{"compound": "rutile TiO2", "system": "(101) film at +3% biaxial strain, space group P1", "method": "GGA-PBEsol", "remark": "not checked against measurements", "lowest zone-center optical phonon (24-atom cell, no LO-TO splitting) [cm-1]": 33, "highest zone-center optical phonon (24-atom cell, no LO-TO splitting) [cm-1]": 767}